DFT results

## CrNi14Cu in P4/mmm
r2SCAN meta-GGA results
net magnetic moment: 0.36 μB/atom

## GdBiBr6 in C2, No. 5
r2SCAN+rVV10 results
hole density of states mass: 3.7 m_e
effective density of valence states at 300 K: 1.8e+20 per cm³
distance to the next valence band of its spin: 0.17 eV
distance to the valence top of the other spin: 0.03 eV

## SnReO4Cl in Pmn2_1, No. 31
r2SCAN+rVV10 results
electron density of states mass: 6.4 m_e
effective density of conduction states at 300 K: 4e+20 per cm³
distance to the next conduction band: 0.00 eV
hole mass: 8.2 m_e
hole density of states mass: 14 m_e
effective density of valence states at 300 K: 1.3e+21 per cm³

## ordered Rb1.5K0.5NpSe3 in C2/m, No. 12
r2SCAN+rVV10 results
energy above hull: 37 meV/atom
cohesive energy: 4.03 eV/atom
density: 5.29 g/cm³
formation energy with spin-orbit coupling: -1.570 eV/atom

## ThNi2P2 in P4/nmm, No. 129
r2SCAN meta-GGA results
band centre from the Fermi level (filled shells, P 3p): -4.76 eV

## Sr4AuGa3 in Pmm2, No. 25
r2SCAN meta-GGA results
bulk modulus: 34 GPa

## Cu2ZnSiTeSe3 in Cm, No. 8
GW (G0W0@r2SCAN) results
quasiparticle weight at valence top: 0.72
quasiparticle weight at conduction bottom: 0.77

## LaCuNb2O7Cl in P4/mmm
r2SCAN shifted to the HSE06 gap results
refractive index at 589 nm (across c): 2.33
refractive index at 589 nm (along c): 2.29

## SrMg3Ir2 in P6/mmm, No. 191
r2SCAN meta-GGA results
absorption of a small sphere in water (400 to 700 nm): 20 μm²/μm³
absorption of a small sphere in water (700 to 1350 nm): 7.3 μm²/μm³

## AgInTiTe3 in P2_1/m, No. 11
r2SCAN+rVV10 results
resistivity times mean free path along worst axis: 924 ×10⁻¹⁶ Ω m²

## BaNi2As2 in C2/c
r2SCAN meta-GGA results
states at the Fermi level per eV per atom of its element (Ba 5d): 0.41
states at the Fermi level per eV per atom of its element (Ni 3d): 0.84
states at the Fermi level per eV per atom of its element (As 4s): 0.037
states at the Fermi level per eV per atom of its element (As 4p): 0.55

## FePd4Cu3 in C2/m
r2SCAN meta-GGA results
mean Bader basin volume (Fe): 11.1 Å³
mean Bader basin volume (Pd): 15.4 Å³
mean Bader basin volume (Cu): 11.8 Å³

## HfCoSi3 in Cmmm, No. 65
r2SCAN meta-GGA results
bulk modulus: 168 GPa

## BaPdWO6 in P312, No. 149
r2SCAN meta-GGA results
field gradient Vzz (Ba): -10.3 ×10²¹ V/m²
field gradient's asymmetry (Ba): 0.00
quadrupole coupling size (Ba): 58.8 MHz
highest NQR line (Ba): 29.4 MHz
field gradient Vzz (W): 11.2 ×10²¹ V/m²
field gradient's asymmetry (W): 0.00

## La3Se5 in P63/mcm
r2SCAN+rVV10 results
formation energy: -2.20 eV/atom

## ZrNb2B4 in Immm, No. 71
r2SCAN meta-GGA results
remark: metallic, and in good metals electrons carry most of the heat
bulk over shear modulus: 1.20
longitudinal sound speed: 8.91 km/s
transverse sound speed: 5.60 km/s
mean sound speed: 6.16 km/s
Debye temperature: 827 K
minimum lattice thermal conductivity: 2.3 W/(m K)